DFT results

Within PET-OMAD-S (machine-learned potential), In6AlSb7 [R3m, no. 160] (under uniaxial strain of -2% in the [0001] direction) is found to have a mean atomic volume of 33.5 A^3/atom.

Within SevenNet-0 (machine-learned potential), Sr2HfSnO6 [P4/mmm] is found to have a mean atomic volume of 14.1 A^3/atom.